Simulation summary

| compound | system | theory | remark | harmonic frequency ω [cm-1] | Morse estimate of the anharmonic vibrational wave number [cm-1] | harmonic band position after H → D exchange [cm-1] |
|---|---|---|---|---|---|---|
| OH-terminated α-cristobalite SiO$_{2}$(101) with 4.9 single Si-OH groups per nm² | band of the O-H stretch of OH bonded to Si (one mode per cell) at the reacting site after the step O-HfCl3* + H2 → O-HfHCl2* + HCl (earlier: HfCl4 binds at O-H and loses Cl as HCl), cell area 1.6 nm² | r2SCAN+rVV10 | such values missed their lab check in r2SCAN+rVV10; the product may have lower forms | 3793 | 3605 | 2763 |